We ran r2SCAN+rVV10 on a rutile TiO2 supercell (8 formula units) containing 1 oxygen vacancy and 2 Sc substituting for Ti (lowest-energy configuration found, (110) film under -2% biaxial strain, space group Imm2) (remark: not checked against measurements; for one orientation of the dopants) and found that its proportion of the valence band edge derived from oxygen states is 0.99, its relative contribution of Ti orbitals to the CB edge is 0.87 and its relative contribution of O orbitals to the CB edge is 0.10.
When (La, Al) co-doped Ruddlesden-Popper Sr4Ti3O10 (1 La on Sr sites and 1 Al on Ti sites per 2 formula units) (relaxed to zero stress, lowest-energy configuration sampled, SG C2) is calculated with r2SCAN+rVV10 (remark: not checked against measurements), the proportion of the valence band edge derived from oxygen states is 0.97 and the relative contribution of Ti orbitals to the CB edge is 0.95.
We ran r2SCAN+rVV10 on perovskite-phase SrTiO3 with Ba occupying 1 of the Sr sites in 4 formula units ((001) film at -3% biaxial strain, space group Cmm2) (remark: not checked against measurements; for one orientation of the dopants) and found that its proportion of the valence band edge derived from oxygen states is 0.98 and its relative contribution of Ti orbitals to the CB edge is 0.95.
We ran r2SCAN+rVV10 on anatase TiO2:Ga,Sb (1 Ga and 1 Sb at Ti sites, 8-formula-unit cell) (lowest-energy configuration found, relaxed to zero stress, space group P-42m) (remark: not checked against measurements) and found that its proportion of the valence band edge derived from oxygen states is 0.97 and its relative contribution of Ti orbitals to the CB edge is 0.98.
We ran r2SCAN+rVV10 on TiO2 in the anatase structure with Ti-site substitution of 4 Zr per 8 f.u. (space group P21, single quasi-random configuration, relaxed stress-free cell) (remark: not checked against measurements) and found that its proportion of the valence band edge derived from oxygen states is 0.97, its relative contribution of Ti orbitals to the CB edge is 0.92 and its relative contribution of O orbitals to the CB edge is 0.05.
When rutile TiO2 with 2 La for Ti and 2 interstitial Li in 8 formula units (lowest arrangement found, stress-free, space group Ima2) is calculated with r2SCAN+rVV10 (remark: not checked against measurements), the proportion of the valence band edge derived from oxygen states is 0.98, the relative contribution of Ti orbitals to the CB edge is 0.93 and the relative contribution of O orbitals to the CB edge is 0.05.
When a rutile TiO2 supercell (8 formula units) containing 1 oxygen vacancy and 1 Mg substituting for Ti (lowest-energy config. found, (110) film, ε_biaxial = -2%, SG Cm) is calculated with r2SCAN+rVV10 (remark: not checked against measurements; for one orientation of the dopants), the proportion of the valence band edge derived from oxygen states is 0.97, the relative contribution of Ti orbitals to the CB edge is 0.92 and the relative contribution of O orbitals to the CB edge is 0.08.
When perovskite-phase SrTiO3 with Ba occupying 3 of the Sr sites in 4 formula units (lowest-energy ordering sampled, stress-free Pm structure) is calculated with r2SCAN+rVV10 (remark: not checked against measurements; a lower form of the perovskite cell exists), the proportion of the valence band edge derived from oxygen states is 0.99, the relative contribution of Ti orbitals to the CB edge is 0.90 and the relative contribution of O orbitals to the CB edge is 0.08.
When CaTiO3 perovskite (Pnma phase, (001) film biaxially strained by 0%) is calculated with r2SCAN+rVV10 (remark: not checked against measurements), the proportion of the valence band edge derived from oxygen states is 0.96 and the relative contribution of Ti orbitals to the CB edge is 0.95.
We ran r2SCAN+rVV10 on TiO2 in the anatase structure with Ti-site substitution of 6 Zr per 8 f.u. (SG P-1, 1 SQS cell, unstressed) (remark: not checked against measurements) and found that its proportion of the valence band edge derived from oxygen states is 0.98, its relative contribution of Ti orbitals to the CB edge is 0.79 and its relative contribution of Zr orbitals to the CB edge is 0.18.
When SrTiO3 in the perovskite structure with 1 Zn and 2 La substituting for Ti and Sr, respectively, per 8 f.u. (relaxed to zero stress, lowest-energy configuration sampled, SG P1) is calculated with r2SCAN+rVV10 (remark: not checked against measurements), the proportion of the valence band edge derived from oxygen states is 0.71, the proportion of the valence band edge derived from zinc states is 0.24, the proportion of the valence band edge derived from titanium states is 0.05, the relative contribution of Ti orbitals to the CB edge is 0.92 and the relative contribution of O orbitals to the CB edge is 0.05.
When a (111) superlattice composed of the perovskites SrTiO3 and CaHfO3 (2 and 2 cation planes in turn, stress-free, space group R3) is calculated with r2SCAN+rVV10 (remark: not checked against measurements), the proportion of the valence band edge derived from oxygen states is 0.96, the relative contribution of Ti orbitals to the CB edge is 0.81, the relative contribution of Hf orbitals to the CB edge is 0.08 and the relative contribution of O orbitals to the CB edge is 0.08.
We ran r2SCAN+rVV10 on a rutile TiO2 supercell (16 formula units) with 1 Y and 1 Ta substituting for Ti atoms (energetically most favorable arrangement found, stress-free monoclinic cell (Cm)) (remark: not checked against measurements; the rutile cell can't hold a distortion that may lower it) and found that its proportion of the valence band edge derived from oxygen states is 0.97, its relative contribution of Ti orbitals to the CB edge is 0.87, its relative contribution of Ta orbitals to the CB edge is 0.07 and its relative contribution of O orbitals to the CB edge is 0.06.
We ran r2SCAN+rVV10 on perovskite CaTiO3 with 7 Sn for Ti in 8 formula units (one quasi-random cell, stress-free, space group P-1) (remark: not checked against measurements) and found that its proportion of the valence band edge derived from oxygen states is 0.93, its relative contribution of O orbitals to the CB edge is 0.50, its relative contribution of Sn orbitals to the CB edge is 0.37 and its relative contribution of Ca orbitals to the CB edge is 0.09.
We ran r2SCAN+rVV10 on Ca2HfO4 (Ruddlesden-Popper) (Pbca phase, (001) film at a biaxial misfit strain of +2%) (remark: not checked against measurements) and found that its proportion of the valence band edge derived from oxygen states is 0.94, its relative contribution of Hf orbitals to the CB edge is 0.78, its relative contribution of Ca orbitals to the CB edge is 0.17 and its relative contribution of O orbitals to the CB edge is 0.05.
When rutile-phase TiO2 containing 1 Sc in place of Ti and 1 F in place of O per 16 formula units (energetically most favorable arrangement found, stress-free monoclinic cell (Cm)) is calculated with r2SCAN+rVV10 (remark: not checked against measurements), the proportion of the valence band edge derived from oxygen states is 0.97 and the relative contribution of Ti orbitals to the CB edge is 0.96.
We ran r2SCAN+rVV10 on (Y, Li) co-doped anatase TiO2 (1 Y_Ti + 1 Li_i in 8 f.u.) (relaxed to zero stress, lowest-energy configuration sampled, SG P1) (remark: not checked against measurements; functionals give different space groups) and found that its proportion of the valence band edge derived from oxygen states is 0.94, its proportion of the valence band edge derived from titanium states is 0.06 and its relative contribution of Ti orbitals to the CB edge is 0.97.
When a rutile TiO2 supercell (8 formula units) with 1 In and 1 V substituting for Ti atoms (relaxed to zero stress, lowest-energy configuration sampled, SG P1) is calculated with r2SCAN+rVV10 (remark: not checked against measurements), the proportion of the valence band edge derived from oxygen states is 0.98, the relative contribution of V orbitals to the CB edge is 0.67, the relative contribution of O orbitals to the CB edge is 0.15 and the relative contribution of Ti orbitals to the CB edge is 0.14.
We ran r2SCAN+rVV10 on perovskite BaSnO3 ((111) film at 0% biaxial strain, space group Pm-3m) (remark: not checked against measurements) and found that its proportion of the valence band edge derived from oxygen states is 0.99, its relative contribution of Sn orbitals to the CB edge is 0.70 and its relative contribution of O orbitals to the CB edge is 0.29.
We ran r2SCAN+rVV10 on perovskite CaTiO3 with 1 Y_Ti and 1 Ta_Ti substitutions in 8 formula units (relaxed to zero stress, lowest-energy configuration sampled, SG P1) (remark: not checked against measurements) and found that its proportion of the valence band edge derived from oxygen states is 0.89, its proportion of the valence band edge derived from yttrium states is 0.06, its relative contribution of Ti orbitals to the CB edge is 0.84 and its relative contribution of Ta orbitals to the CB edge is 0.10.
We ran r2SCAN+rVV10 on perovskite-phase CaTiO3 with Hf occupying 5 of the Ti sites in 8 formula units (space group P1, single quasi-random configuration, relaxed stress-free cell) (remark: not checked against measurements) and found that its proportion of the valence band edge derived from oxygen states is 0.94, its proportion of the valence band edge derived from hafnium states is 0.05, its relative contribution of Ti orbitals to the CB edge is 0.84, its relative contribution of O orbitals to the CB edge is 0.08 and its relative contribution of Hf orbitals to the CB edge is 0.06.
We ran r2SCAN+rVV10 on CaTiO3 perovskite (1 Al replacing Ti, 1 H interstitial, 8-f.u. cell) (relaxed to zero stress, lowest-energy configuration sampled, SG P1) (remark: not checked against measurements) and found that its proportion of the valence band edge derived from oxygen states is 0.94 and its relative contribution of Ti orbitals to the CB edge is 0.95.
We ran r2SCAN+rVV10 on anatase TiO2 with 1 Lu for Ti and 1 interstitial H in 8 formula units (lowest arrangement found, stress-free, space group Cm) (remark: not checked against measurements; 4f levels left out) and found that its proportion of the valence band edge derived from oxygen states is 0.97 and its relative contribution of Ti orbitals to the CB edge is 0.97.
When BaTiO3 perovskite (film orientation: (001), biaxial strain: 0%, SG: R3m) is calculated with r2SCAN+rVV10 (remark: not checked against measurements), the proportion of the valence band edge derived from oxygen states is 0.99, the relative contribution of Ti orbitals to the CB edge is 0.89 and the relative contribution of O orbitals to the CB edge is 0.09.